Computed values

With ωB97M-V//ωB97X-D3(BJ), we obtain for the gas-phase reaction MoOF4 + SiCl(OSiH3)3 → MoOClF3 + SiF(OSiH3)3 (second reactant: a molecular model of a chloride; surface modeled: silica) (remark: not checked against measurements) a Δ_rG(100 °C, 1 bar) of -30.2 kJ mol⁻¹, a Δ_rG(200 °C, 1 bar) of -31.0 kJ mol⁻¹, a Δ_rG(300 °C, 1 bar) of -31.9 kJ mol⁻¹ and a Δ_rG(400 °C, 1 bar) of -32.9 kJ mol⁻¹.
Calculations on the nitrogen–zinc complex (N_O–Zn_Sn) in rutile tin(IV) oxide (charge +2, spin 1/2, about C1 symmetry, nucleus: N with 2 O at 1.35 to 1.36 Å and 1 Zn at 2.17 Å, part of the defect and with the most spin) with r²SCAN on HSE06 geometries yield a C_Q(¹⁴N) of 5.06 MHz and an integrated spin magnetization in the atom's Voronoi volume of 0.602 electrons.